DFT results

formula & space group & theory & plasma frequency [eV] & √⟨v_F²⟩ [×10⁵ m/s] & ρλ [×10⁻¹⁶ Ω m²] & ω$_p$,min [eV] & largest intraband plasma frequency [eV] & ρλ along the most favorable axis [×10⁻¹⁶ Ω m²] \\
\hline
Ca$_3$NiSn$_4$ & Pmmn & r2SCAN & 2.90 & 4.05 & 26.1 & 2.59 & 3.27 & 23.3 \\
LaAu$_4$Sn$_6$ & I$\bar{4}$2m & r2SCAN & 2.78 & 3.80 & 27.7 & 2.70 & 2.82 & 26.0 \\
Ti$_5$Ir$_4$Cu & P4/mmm & r2SCAN & 4.59 & 3.45 & 8.63 & 2.06 & 5.43 & 6.25 \\
Mg$_2$Pd$_4$GaSn & R$\bar{3}$m & r2SCAN & 6.34 & 9.44 & 11.9 & 5.52 & 6.71 & 10.6 \\